First-principles data

crystal	case	method	remark	result
aqueous-phase water attack that cleaves the Si-C bond of a low-k carbon-doped oxide model (the Si(CH₃)(OH)₂-CH₃ cluster)	explicit solvation +3 H2O, pure water, dissociative mechanism	LC-ωPBE-D3(BJ)/SMD//B3LYP-D4	this method missed its lab check	free energy of activation ΔG_act (25 °C, max. rise from reactants or any prior minimum) 203.0 kJ/mol; log10 k (Eyring, per bond, k in s⁻¹, 25 °C, pure water) -22.8
aqueous Si(SiH₃)₃-H + OH⁻ reaction (Si-H cleavage, Si cluster model)	microsolvated with 1 extra H2O, 1 mol·L⁻¹ etchant, associative (via adduct)	LC-ωPBE-D3(BJ)/SMD//B3LYP-D4	this method missed its lab check; with so few waters the barrier may be far off	free energy of activation ΔG_act (25 °C, max. rise from reactants or any prior minimum) 57.8 kJ/mol; log10 of the per-bond transition state theory rate in s⁻¹ at 25 °C in 1 M etchant 2.7
H₃PO₄-assisted aqueous reaction of H2O with the ring cluster SiF₂NH(SiH₂NH)₂ (a model of silicon nitride) that breaks the Si–N bond of SiF₂-NH	microsolvated by 3 extra waters, 1 mol/L etchant, associative route, not the most favorable path found	r2SCAN-D4/SMD//B3LYP-D4	this method missed its lab check; the vibrations don't confirm a saddle; ωB97M-V's Si-N barriers are far below those from measured etch rates	free energy of activation ΔG_act (25 °C, max. rise from reactants or any prior minimum) 73.6 kJ/mol
the aqueous cleavage of the Ti-N bond of Ti(OH)3-NH2 (a cluster model of the oxidised surface of a nitride of Ti) by H2O2 (keeping its O-O bond)	3 further explicit waters, etchant at 1 mol/L, a path on which the metal first binds the new group	ωB97M-V/SMD//B3LYP-D4	this method missed its lab check; the metal has fewer neighbors than in many solids, so may react far more easily than its film; the metal may hold too few waters; ωB97M-V's barriers on metals are below measured ones	free energy of activation ΔG_act (25 °C, max. rise from reactants or any prior minimum) 41.1 kJ/mol; log10 of the per-bond transition state theory rate in s⁻¹ at 25 °C in 1 M etchant 5.6